Formula, Symmetry, Case, Functional, Remark, Result, lab value
monoclinic Co2PtAl4, C2/m, -, HSE06, -, N(E) within ~0.4 eV of E_F 0.298 states/eV per atom, -
tetragonal MgCuZn2Se4 (100), I-42m, thickness t = 11.2 Å, HSE06, doubtful: it includes the strain energy of another functional's geometry, γ_surf 0.27 J/m², -
MoVSe2Te2, Pm, "sheet, 1 layer", v2-sregTM, -, net spin moment 0.15 Bohr magnetons per atom, -
tetragonal TiV3Ru8Ni4, I4/mmm, -, r²SCAN+rVV10, -, formation energy -0.21 eV per atom, -
orthorhombic Ga2GeO5, Pnnm, "Nb_Ge, 1/4 substitution", PBEsol, "doubtful: differences from other cells or methods may come from unequal k-meshes, smearings or other settings", largest local spin magnetic moment μ_spin 0.073 μ_B, -
tetragonal MnB, I41/amd, -, SCAN+rVV10, -, net spin moment 1.05 Bohr magnetons per atom, MnB (Pnma): saturation moment per atom = 0.96 μB
Nb5Ir4Pd, P4/mmm, "(110) surface, 8.0 Å film", HSE06, -, work function φ 4.27 eV, -
Hf4AlP, I422, "(100) surface, 9.8 Å film", HISS, doubtful: it includes the strain energy of another functional's geometry, γ_surf 2.64 J/m², -
CsSnF2Br, Cm, "neutral Li interstitial, 35-atom cell", PBEsol, -, net spin magnetization integrated over the cell 1 μ_B, -
willemite (Zn2SiO4), -, -, r2SCAN, -, formation energy -2.26 eV per atom, formation enthalpy = -1643.1 kJ/mol (298 K)
Cu2HfSSe2, C2/m, "(001) surface, 13.3 Å film", r²SCAN+D3(BJ), -, E_vac − E_CBM 3.74 eV, -
hexagonal Sb2Te, P-3m1, -, r²SCAN+D4, -, N(E) within ~0.4 eV of E_F 0.150 states/eV per atom, -
cubic TiCu2, Fd-3m, -, MVS, -, N(E) within ~0.4 eV of E_F 0.788 states/eV per atom; spin polarization near the Fermi level 16.94 %; largest local spin magnetic moment μ_spin 1.241 μ_B, -
VCo3, Pm-3m, "Al substituting for V, 1 in 8", optB86b-vdW, doubtful: it includes the strain energy of another functional's geometry, substitutional energy -0.10 eV, -
monoclinic CaSe2O5 (001), C2/c, thickness t = 10.7 Å, HSE06, -, E_vac − E_CBM 2.39 eV, -
Mg2Pt6B, P4/mmm, "neutral Pt vacancy (14-fold site), 36-atom cell", r²SCAN+rVV10, -, N(E) within ~0.4 eV of E_F 0.483 states/eV per atom, -
tetragonal LaTiIr2Ga, I-4m2, -, PET-OMat-S (machine-learned potential), -, lowest zone-center optical phonon frequency (negative if imaginary) 81.32 cm⁻¹, -
monoclinic Sc2GeO5, C2/c, -, PBEsol, -, "VRH shear modulus G 63.36 GPa; modulus of elasticity (Hill average) 166.5 GPa; Poisson's ratio (Voigt–Reuss–Hill average) 0.314; speed of sound (longitudinal, polycrystalline) 7.640 km/s; isotropic aggregate V_S 3.980 km/s; Θ_D (elastic) 570.0 K", -
Ti2InN, P63/mmc, -, AM05, -, N(E) within ~0.4 eV of E_F 0.536 states/eV per atom, -
Zr3Se4Te2, -, "S_Te in a sheet, doped with 25% sulfur", r2SCAN, -, IP 5.47 eV, -
orthorhombic Be2SbN3, Cmc21, -, PET-OMat-S (machine-learned potential), -, formation energy -0.44 eV per atom, -
trigonal Ga4NP2Sb (11-20), P3m1, thickness t = 5.7 Å, SOGGA, -, IP 4.98 eV, -
LaYNi2Ge4, Amm2, -, PBEsol, -, Θ_D (elastic) 341.9 K, -
tetragonal Hf2MoIn (110), P4/mmm, thickness t = 9.7 Å, r2SCAN, -, N(E) within ~0.2 eV of E_F 0.976 states/eV per atom, -
orthorhombic VRh5 (010), Cmmm, thickness t = 16.9 Å, PBEsol, -, work function φ 4.84 eV, -
monoclinic Pt2Ni5 (001), C2/m, thickness t = 17.0 Å, r2SCAN, -, N(E) within ~0.2 eV of E_F 1.068 states/eV per atom; spin polarization near the Fermi level -72.30 %; largest local spin magnetic moment μ_spin 1.033 μ_B, -
CoGaGe, F-43m, "(110) surface, 11.8 Å film", LDA, -, work function φ 4.71 eV, -
Zr3Fe2Cu, -, "(110)-oriented slab, approximately 9 Å thick", WC, -, N(E) within ~0.2 eV of E_F 0.859 states/eV per atom, -
tetragonal MgRh5Zn4 (110), P4/mmm, thickness t = 8.5 Å, PBEsol, doubtful, N(E) within ~0.2 eV of E_F 0.935 states/eV per atom, -
tetragonal ZnAs2, I4122, -, HSE06, -, calculated largest spacing between adjacent energy levels near the Fermi level 1.094 eV; calculated E_gap (HOMO-LUMO) 1.094 eV, ZnAs2 (P21/c): band gap = 0.92 eV
Cs2UO4, I4/mmm, "(100) surface, 10.9 Å film", PBEsol, -, IP 3.40 eV, -
monoclinic PtNiGa (110), C2/m, thickness t = 10.2 Å, HSE06, doubtful: it includes the strain energy of another functional's geometry, γ_surf 1.98 J/m², -